Calculated properties

Task: estimate the binary-encounter-Bethe (BEB) theory on Hartree-Fock orbitals with an ωB97M-V threshold result for gaseous SiFCl2Br (name: bromodichlorofluorosilane) (remark: not checked against measurements).
Answer: total electron-impact ionization cross section at 100 eV 12.0 Å², total electron-impact ionization cross section at 200 eV 9.53 Å², total electron-impact ionization cross section at 500 eV 5.59 Å² and total electron-impact ionization cross section at 1000 eV 3.38 Å²

Task: estimate the binary-encounter-Bethe (BEB) theory on Hartree-Fock orbitals with an ωB97M-V threshold result for gaseous SiF4(NHMe2) (name: (dimethylamine)tetrafluorosilicon) (remark: not checked against measurements).
Answer: total electron-impact ionization cross section at 100 eV 12.7 Å², total electron-impact ionization cross section at 200 eV 11.3 Å², total electron-impact ionization cross section at 500 eV 7.20 Å² and total electron-impact ionization cross section at 1000 eV 4.52 Å²

Task: estimate the binary-encounter-Bethe (BEB) theory on Hartree-Fock orbitals with an ωB97M-V threshold result for gaseous CrO2Me2 (name: dimethyldioxochromium) (remark: not checked against measurements; its ionization threshold is unsure; Hartree-Fock's electronic state may differ from DFT's).
Answer: total electron-impact ionization cross section at 100 eV 11.1 Å², total electron-impact ionization cross section at 200 eV 9.43 Å², total electron-impact ionization cross section at 500 eV 5.86 Å² and total electron-impact ionization cross section at 1000 eV 3.64 Å²

Task: estimate the binary-encounter-Bethe (BEB) theory on Hartree-Fock orbitals with an ωB97M-V threshold result for gaseous Zr(NCO)(OMe)3 (name: (isocyanato)trimethoxozirconium) (remark: not checked against measurements; Hartree-Fock's electronic state may differ from DFT's).
Answer: total electron-impact ionization cross section at 100 eV 20.3 Å², total electron-impact ionization cross section at 200 eV 17.0 Å², total electron-impact ionization cross section at 500 eV 10.4 Å² and total electron-impact ionization cross section at 1000 eV 6.45 Å²